First-principles data

Calculations on AgCu6 [R-3] with DFT-PBEsol yield a minimum optical phonon frequency ω_min at the Γ point (imaginary modes negative) of 121.5 cm^-1.
Calculations on IrPdGe [P4/nmm] with DFT-PBEsol yield a minimum optical phonon frequency ω_min at the Γ point (imaginary modes negative) of 35.44 cm^-1.
With MACE-MPA-0+D3(BJ) (machine-learned potential), we obtain for CsCdInP2 [C2/m] a minimum optical phonon frequency ω_min at the Γ point (imaginary modes negative) of 30.02 cm^-1.
With PET-MAD-S 1.6 (machine-learned potential), we obtain for Pt2AuCu [P63/mmc] a minimum optical phonon frequency ω_min at the Γ point (imaginary modes negative) of 24.10 cm^-1.
With DFT-PBEsol, we obtain for Mn2CrCGe [I4/mcm] (remark: doubtful) a minimum optical phonon frequency ω_min at the Γ point (imaginary modes negative) of 143.4 cm^-1.
Calculations on Sc2InSe [P63/mmc] with DFT-PBEsol yield a minimum optical phonon frequency ω_min at the Γ point (imaginary modes negative) of 63.66 cm^-1.
With DFT-PBEsol, we obtain for RaSrCdSb2 [Cmc21] a minimum optical phonon frequency ω_min at the Γ point (imaginary modes negative) of 42.38 cm^-1.
Calculations on Tl2S2Te [Cmc21] with PET-MAD-S 1.6 (machine-learned potential) yield a minimum optical phonon frequency ω_min at the Γ point (imaginary modes negative) of 23.69 cm^-1.
With DFT-PBEsol, we obtain for Sc3Cu2Al [P4/mmm] a minimum optical phonon frequency ω_min at the Γ point (imaginary modes negative) of 98.78 cm^-1.
Calculations on WRu5Al4 [P4/mmm] with MACE-MPA-0 (machine-learned potential) yield a minimum optical phonon frequency ω_min at the Γ point (imaginary modes negative) of 70.30 cm^-1.
Calculations on ZrS2I2 [P-1] with PET-OMAD-S+D3(BJ) (machine-learned potential) yield a minimum optical phonon frequency ω_min at the Γ point (imaginary modes negative) of 55.55 cm^-1.
With DFT-PBEsol, we obtain for Zn4Al3 [P63/m] a minimum optical phonon frequency ω_min at the Γ point (imaginary modes negative) of 51.00 cm^-1.
Calculations on RbGeVCl6 [P312] with DFT-r2SCAN yield a minimum optical phonon frequency ω_min at the Γ point (imaginary modes negative) of 44.84 cm^-1.
Calculations on Y3PtAu2In3 [P-62m] with DFT-PBEsol yield a minimum optical phonon frequency ω_min at the Γ point (imaginary modes negative) of 76.08 cm^-1.
With PET-OMat-S (machine-learned potential), we obtain for V5Al4 [I4/mmm] a minimum optical phonon frequency ω_min at the Γ point (imaginary modes negative) of 143.1 cm^-1.
Calculations on TaCu2 [P6/mmm] with DFT-PBEsol yield a minimum optical phonon frequency ω_min at the Γ point (imaginary modes negative) of 102.1 cm^-1.
With DFT-PBEsol, we obtain for Mn2Fe3Co2 [C2/m] a minimum optical phonon frequency ω_min at the Γ point (imaginary modes negative) of 113.4 cm^-1.
Calculations on Cs2TeO2F4 [C2/m] with DFT-PBEsol yield a minimum optical phonon frequency ω_min at the Γ point (imaginary modes negative) of 48.02 cm^-1.
Calculations on RaCa2Sb2 [P-3m1] with DFT-PBEsol yield a minimum optical phonon frequency ω_min at the Γ point (imaginary modes negative) of 61.32 cm^-1.
With DFT-PBEsol, we obtain for MoBiF6 [R-3] a minimum optical phonon frequency ω_min at the Γ point (imaginary modes negative) of 83.33 cm^-1.
With DFT-PBEsol, we obtain for Sc5SbSe5 [C2/m] a minimum optical phonon frequency ω_min at the Γ point (imaginary modes negative) of 70.91 cm^-1.
Calculations on Ta2NbAl2 [P4/mbm] with DFT-PBEsol yield a minimum optical phonon frequency ω_min at the Γ point (imaginary modes negative) of 73.71 cm^-1.
Calculations on Ti4C3Bi [R-3m] with DFT-PBEsol yield a minimum optical phonon frequency ω_min at the Γ point (imaginary modes negative) of 50.90 cm^-1.
With DFT-PBEsol, we obtain for Ba2SrPd [Immm] a minimum optical phonon frequency ω_min at the Γ point (imaginary modes negative) of 55.81 cm^-1.
With DFT-PBEsol, we obtain for CaRhSiN [P4/nmm] a minimum optical phonon frequency ω_min at the Γ point (imaginary modes negative) of 104.2 cm^-1.
Calculations on Mg4RhNi [P4/mmm] with PET-OMat-S (machine-learned potential) yield a minimum optical phonon frequency ω_min at the Γ point (imaginary modes negative) of 70.74 cm^-1.
Calculations on Nb5In [P4/mmm] with PET-OMAD-S (machine-learned potential) yield a minimum optical phonon frequency ω_min at the Γ point (imaginary modes negative) of 67.23 cm^-1.
With DFT-r2SCAN, we obtain for Co4NiIn5 [P4/mmm] (remark: doubtful) a minimum optical phonon frequency ω_min at the Γ point (imaginary modes negative) of 58.82 cm^-1.
Calculations on Rb2MgCl2Br2 [I4/mmm] with DFT-PBEsol yield a minimum optical phonon frequency ω_min at the Γ point (imaginary modes negative) of 47.75 cm^-1, an average ε∞ of 2.863, a direction-averaged n(0) of 1.692 and a birefringence Δn (ne − no) of 0.006.
With MACE-MPA-0 (machine-learned potential), we obtain for CoPd3Ni3 [R3m] a minimum optical phonon frequency ω_min at the Γ point (imaginary modes negative) of 51.82 cm^-1.
With DFT-PBEsol, we obtain for IrIn2 [I4/mcm] a minimum optical phonon frequency ω_min at the Γ point (imaginary modes negative) of 64.76 cm^-1.
Calculations on SrPd2InSn [P4/nmm] with SevenNet-l3i5 (machine-learned potential) yield a minimum optical phonon frequency ω_min at the Γ point (imaginary modes negative) of 17.51 cm^-1.